r2SCAN on HSE06 geometries predicts that an interstitial vanadium atom in diamond cubic Si (Fd3̄m, no. 227) (charge +1, spin 2, about D2d symmetry, nucleus: Si with 4 Si at 2.35 to 2.36 Å, 4.52 Å from the atom with the most spin, mean of 8 alike) (remark: the ground state is unsure; the isotropic part lacks core polarization) has a ²⁹Si isotropic hyperfine coupling constant of -4.11 MHz and a silicon-29 dipolar hyperfine coupling constant (A∥ − A_iso)/2 of -0.12 MHz.